Simulation summary

When a H interstitial in 4H-silicon carbide (4H polytype, charge -1) is calculated with PBEsol, the H self-force constant along the softest principal axis is 7.1 eV/Å², the H self-force constant in the principal direction of intermediate stiffness is 7.1 eV/Å² and the on-site IFC of H (stiffest axis) is 7.5 eV/Å².
We ran r²SCAN on a H interstitial in zinc-blende boron arsenide (charge -1) and found that its H self-force constant along the softest principal axis is 5.1 eV/Å², its H self-force constant in the principal direction of intermediate stiffness is 5.1 eV/Å² and its on-site IFC of H (stiffest axis) is 20.6 eV/Å².
When a H interstitial in rutile stannic oxide (space group No. 136) (charge +1) is calculated with HSE06, the H self-force constant along the softest principal axis is 2.5 eV/Å², the H self-force constant in the principal direction of intermediate stiffness is 4.9 eV/Å² and the on-site IFC of H (stiffest axis) is 42.1 eV/Å².
When H on P's site in zinc-blende InP (space group F-43m) (neutral, H relaxed off the site, like an interstitial beside a vacancy) is calculated with r²SCAN, the H self-force constant along the softest principal axis is 1.2 eV/Å², the H self-force constant in the principal direction of intermediate stiffness is 1.6 eV/Å² and the on-site IFC of H (stiffest axis) is 3.9 eV/Å².
When a H interstitial in diamond-cubic germanium (charge +1) is calculated with HSE06 (remark: rough, as an atom is too loosely held to be harmonic), the H self-force constant along the softest principal axis is 0.4 eV/Å², the H self-force constant in the principal direction of intermediate stiffness is 0.4 eV/Å² and the on-site IFC of H (stiffest axis) is 13.7 eV/Å².
When a H substitutional on N in wurtzite aluminum nitride (space group No. 186) (neutral, H relaxed off the site, like an interstitial beside a vacancy) is calculated with r²SCAN, the H self-force constant along the softest principal axis is 3.8 eV/Å², the H self-force constant in the principal direction of intermediate stiffness is 4.4 eV/Å² and the on-site IFC of H (stiffest axis) is 17.9 eV/Å².